{"compound": "In-Ga-Zn oxide (amorphous, 3:1:2 metal atomic ratio)", "system": "O atom (bonded to 3 In at 2.10 to 2.24 Å), quenched structure 1, no defects", "method": "LAK on r2SCAN geometries", "remark": "such values missed their lab check; a learned potential made the glass", "quadrupole coupling C_Q of ¹⁷O [MHz]": 4.43}
{"compound": "amorphous InGaZnO4 of low density (4.75 g/cm³)", "system": "O atom (bonded to 2 In and 1 Ga; 3.12 Å from the defect) at an O vacancy holding one H (charge +1; as H on metal; the missing O was bonded to 2 In and 1 Ga; nearest metals Ga at 1.8 Å, In at 2.3 Å, In at 2.7 Å, Zn at 3.2 Å and In at 3.5 Å)", "method": "LAK on r2SCAN geometries", "remark": "such values missed their lab check; a learned potential made the glass", "quadrupole coupling C_Q of ¹⁷O [MHz]": 4.86}
{"compound": "In-Ga-Zn oxide (amorphous, 2:1:1 metal atomic ratio)", "system": "O atom (bonded to 1 In, 1 Ga and 1 Zn; 2.74 Å from the defect) at an O vacancy (charge +2; the missing O was bonded to 4 In; nearest metals In at 2.1 Å, In at 2.2 Å, In at 2.6 Å, In at 2.9 Å and In at 3.5 Å)", "method": "HSE06 on r2SCAN geometries", "remark": "such values missed their lab check; a learned potential made the glass", "quadrupole coupling C_Q of ¹⁷O [MHz]": 3.15}
{"compound": "In-Ga-Zn oxide (amorphous, 2:1:2 metal atomic ratio)", "system": "O atom (bonded to 2 In and 2 Zn; 2.70 Å from the defect) at an O vacancy (charge 0; the missing O was bonded to 3 In; nearest metals In at 1.8 Å, In at 1.9 Å, In at 2.5 Å, In at 3.2 Å and Zn at 3.5 Å)", "method": "LAK on r2SCAN geometries", "remark": "such values missed their lab check; a learned potential made the glass", "quadrupole coupling C_Q of ¹⁷O [MHz]": -1.59}
{"compound": "amorphous In-Ga oxide (In:Ga = 1:5)", "system": "O atom (bonded to 3 Ga; 2.65 Å from the defect) at an O vacancy holding two H (charge 0; as two H on metals; the missing O was bonded to 3 Ga; nearest metals Ga at 2.0 Å, Ga at 2.0 Å, Ga at 2.5 Å, Ga at 3.2 Å and Ga at 3.6 Å)", "method": "LAK on r2SCAN geometries", "remark": "such values missed their lab check; a learned potential made the glass", "quadrupole coupling C_Q of ¹⁷O [MHz]": 5.25}
{"compound": "amorphous Ga-Zn oxide (Ga:Zn = 1:1)", "system": "O atom (bonded to 4 Zn; 3.02 Å from the defect) at interstitial H (charge +1; as a hydroxyl; nearest metals Zn at 2.4 Å, Zn at 2.4 Å, Zn at 2.5 Å, Ga at 2.6 Å and Ga at 2.7 Å)", "method": "r2SCAN", "remark": "such values missed their lab check; a learned potential made the glass; includes a lasting rearrangement of the glass", "quadrupole coupling C_Q of ¹⁷O [MHz]": -0.93, "field-gradient asymmetry η": 0.79}
{"compound": "amorphous In-Ga-Zn oxide (In:Ga:Zn = 5:1:6)", "system": "O atom (of a hydroxyl; neighbours Ga at 2.05 Å (which has 5 O), Zn at 2.12 Å (5 O), In at 2.22 Å (5 O); H at 0.984 Å; 0.98 Å from the defect) at interstitial H (charge +1; as a hydroxyl; nearest metals Zn at 2.6 Å, Ga at 2.7 Å, Zn at 2.8 Å, Zn at 2.8 Å and In at 2.9 Å)", "method": "LAK on r2SCAN geometries", "remark": "such values missed their lab check; a learned potential made the glass", "quadrupole coupling C_Q of ¹⁷O [MHz]": -6.08, "field-gradient asymmetry η": 0.60}
{"compound": "non-crystalline In-Ga oxide of metal composition In:Ga = 1:1", "system": "O atom (neighbours Ga at 1.87 Å (which has 4 O), Ga at 1.88 Å (4 O), Ga at 1.91 Å (3 O); 3.16 Å from the defect) at an O vacancy (charge 0; the missing O was bonded to 2 In and 1 Ga; nearest metals Ga at 1.5 Å, In at 1.7 Å, In at 2.7 Å, Ga at 3.1 Å and Ga at 3.2 Å)", "method": "LAK on r2SCAN geometries", "remark": "such values missed their lab check; a learned potential made the glass", "quadrupole coupling C_Q of ¹⁷O [MHz]": 4.68, "field-gradient asymmetry η": 0.66}
{"compound": "In-Ga-Zn oxide (amorphous, 1:2:1 metal atomic ratio)", "system": "O atom (bonded to 1 Ga and 2 Zn; 2.57 Å from the defect) at interstitial H (charge +1; as a hydroxyl; nearest metals Ga at 2.4 Å, Ga at 2.4 Å, Zn at 2.4 Å, Ga at 2.7 Å and Zn at 2.8 Å)", "method": "HSE06 on r2SCAN geometries", "remark": "such values missed their lab check; a learned potential made the glass", "quadrupole coupling C_Q of ¹⁷O [MHz]": 5.81}
{"compound": "amorphous In-Ga-Zn oxide (In:Ga:Zn = 5:1:3)", "system": "O atom (bonded to 3 In; 3.75 Å from the defect) at interstitial H (charge +1; as a hydroxyl; nearest metals In at 2.6 Å, Zn at 2.6 Å, In at 2.6 Å, In at 2.6 Å and In at 2.7 Å)", "method": "r2SCAN", "remark": "such values missed their lab check; a learned potential made the glass", "quadrupole coupling C_Q of ¹⁷O [MHz]": 5.46, "field-gradient asymmetry η": 0.07}
{"compound": "amorphous In-Ga-Zn oxide (In:Ga:Zn = 4:2:3)", "system": "O atom (bonded to 1 In and 1 Ga; 3.89 Å from the defect) at an O vacancy (charge +2; the missing O was bonded to 2 In and 2 Ga; nearest metals Ga at 2.3 Å, In at 2.3 Å, Ga at 2.6 Å, In at 2.6 Å and In at 3.4 Å)", "method": "r2SCAN", "remark": "such values missed their lab check; a learned potential made the glass; the sign means little, as η is near 1", "quadrupole coupling C_Q of ¹⁷O [MHz]": -5.26, "field-gradient asymmetry η": 1}
{"compound": "amorphous In-Ga-Zn oxide (In:Ga:Zn = 10:1:1)", "system": "O atom (bonded to 4 In; 2.69 Å from the defect) at an O vacancy (charge 0; the missing O was bonded to 3 In; nearest metals In at 1.7 Å, In at 2.1 Å, In at 2.1 Å, In at 3.1 Å and In at 3.6 Å)", "method": "HSE06 on r2SCAN geometries", "remark": "such values missed their lab check; a learned potential made the glass", "quadrupole coupling C_Q of ¹⁷O [MHz]": 2.99}
{"compound": "non-crystalline Ga-Zn oxide of metal composition Ga:Zn = 1:2", "system": "O atom (bonded to 1 Ga and 2 Zn; 2.85 Å from the defect) at an O vacancy (charge +2; the missing O was bonded to 4 Zn; nearest metals Zn at 2.2 Å, Zn at 2.6 Å, Zn at 3.0 Å, Ga at 3.1 Å and Zn at 3.2 Å)", "method": "LAK on r2SCAN geometries", "remark": "such values missed their lab check; a learned potential made the glass", "quadrupole coupling C_Q of ¹⁷O [MHz]": 4.71}
{"compound": "amorphous Ga2O3 (a-Ga2O3)", "system": "O atom (bonded to 3 Ga at 1.80 to 1.96 Å), quenched structure 2, no defects", "method": "HSE06 on r2SCAN geometries", "remark": "such values missed their lab check; a learned potential made the glass", "quadrupole coupling C_Q of ¹⁷O [MHz]": 5.22}
{"compound": "non-crystalline Ga-Zn oxide of metal composition Ga:Zn = 5:1", "system": "O atom (bonded to 2 Ga and 1 Zn at 1.84 to 2.09 Å), quenched structure 1, no defects", "method": "r2SCAN", "remark": "such values missed their lab check; a learned potential made the glass", "quadrupole coupling C_Q of ¹⁷O [MHz]": 5.61, "field-gradient asymmetry η": 0.51}
{"compound": "amorphous In2O3 (a-In2O3)", "system": "O atom (bonded to 3 In at 2.03 to 2.13 Å) (the 2nd highest in coupling of 3 such), quenched structure 4, no defects", "method": "HSE06 on r2SCAN geometries", "remark": "such values missed their lab check; a learned potential made the glass", "quadrupole coupling C_Q of ¹⁷O [MHz]": 5.34}
{"compound": "amorphous In-Ga-Zn oxide (In:Ga:Zn = 1:3:2)", "system": "O atom (bonded to 1 In, 1 Ga and 2 Zn; 2.74 Å from the defect) at interstitial H (charge -1; as a hydroxyl; nearest metals Ga at 2.4 Å, Ga at 2.4 Å, In at 2.6 Å, In at 2.6 Å and Ga at 3.0 Å)", "method": "LAK on r2SCAN geometries", "remark": "such values missed their lab check; a learned potential made the glass; it may ionize in a larger cell; metals trap two of the electrons, and in HSE06 such forms are almost never as stable as charge +1", "quadrupole coupling C_Q of ¹⁷O [MHz]": -2.99}
{"compound": "In-Ga-Zn oxide (amorphous, 1:1:2 metal atomic ratio)", "system": "O atom (bonded to 1 In, 1 Ga and 2 Zn; 3.07 Å from the defect) at interstitial H (charge -1; as a hydroxyl; nearest metals Ga at 2.5 Å, In at 2.7 Å, Ga at 2.8 Å, In at 3.0 Å and Zn at 3.1 Å)", "method": "LAK on r2SCAN geometries", "remark": "such values missed their lab check; a learned potential made the glass; the structure isn't a minimum in HSE06; metals trap two of the electrons, and in HSE06 such forms are almost never as stable as charge +1; includes a lasting rearrangement of the glass", "quadrupole coupling C_Q of ¹⁷O [MHz]": 2.22}
{"compound": "In-Ga-Zn oxide (amorphous, 3:1:1 metal atomic ratio)", "system": "O atom (of a hydroxyl; neighbours In at 2.13 Å (which has 6 O), In at 2.18 Å (6 O), In at 2.25 Å (6 O); H at 0.975 Å; 0.98 Å from the defect) at interstitial H (charge +1; as a hydroxyl; nearest metals In at 2.4 Å, In at 2.5 Å, In at 2.6 Å, Ga at 3.1 Å and In at 3.1 Å)", "method": "r2SCAN", "remark": "such values missed their lab check; a learned potential made the glass", "quadrupole coupling C_Q of ¹⁷O [MHz]": -5.61, "field-gradient asymmetry η": 0.14}
{"compound": "amorphous In-Ga-Zn oxide (In:Ga:Zn = 1:1:4)", "system": "O atom (bonded to 1 In and 3 Zn at 1.97 to 2.16 Å), defect-free, quenched sample 3", "method": "LAK on r2SCAN geometries", "remark": "such values missed their lab check; a learned potential made the glass", "quadrupole coupling C_Q of ¹⁷O [MHz]": 2.04}
{"compound": "amorphous In-Ga oxide (In:Ga = 3:1)", "system": "O atom (bonded to 3 In; 3.89 Å from the defect) at interstitial H (charge -1; as a hydroxyl; nearest metals In at 2.5 Å, In at 2.7 Å, In at 2.7 Å, In at 2.7 Å and In at 2.8 Å)", "method": "r2SCAN", "remark": "such values missed their lab check; a learned potential made the glass; it may ionize in a larger cell; metals trap two of the electrons, and in HSE06 such forms are almost never as stable as charge +1", "quadrupole coupling C_Q of ¹⁷O [MHz]": 3.63, "field-gradient asymmetry η": 0.64}
{"compound": "non-crystalline Ga-Zn oxide of metal composition Ga:Zn = 1:5", "system": "O atom (bonded to 4 Zn; 2.88 Å from the defect) at interstitial H (charge +1; as a hydroxyl; nearest metals Zn at 2.3 Å, Zn at 2.4 Å, Zn at 2.5 Å, Zn at 2.7 Å and Zn at 2.7 Å)", "method": "r2SCAN", "remark": "such values missed their lab check; a learned potential made the glass; includes a lasting rearrangement of the glass", "quadrupole coupling C_Q of ¹⁷O [MHz]": 1.77, "field-gradient asymmetry η": 0.58}
{"compound": "non-crystalline In-Ga oxide of metal composition In:Ga = 1:2", "system": "O atom (bonded to 1 In and 3 Ga at 1.95 to 2.15 Å), quenched structure 1, no defects", "method": "r2SCAN", "remark": "such values missed their lab check; a learned potential made the glass", "quadrupole coupling C_Q of ¹⁷O [MHz]": -1.60, "field-gradient asymmetry η": 0.77}
{"compound": "amorphous In-Zn oxide (In:Zn = 2:1)", "system": "O atom (bonded to 3 In; 3.06 Å from the defect) at interstitial H (charge -1; as a hydroxyl; nearest metals In at 2.5 Å, In at 2.8 Å, In at 2.8 Å, In at 3.1 Å and In at 3.4 Å)", "method": "r2SCAN", "remark": "such values missed their lab check; a learned potential made the glass; metals trap two of the electrons, and in HSE06 such forms are almost never as stable as charge +1; includes a lasting rearrangement of the glass", "quadrupole coupling C_Q of ¹⁷O [MHz]": 3.29, "field-gradient asymmetry η": 0.41}